| compound | symmetry | theory | largest single-site spin moment (m_max) [Bohr magnetons] |
|---|---|---|---|
| V2CoNiSi2 | R3m | DFT (PBEsol) | 0.499 |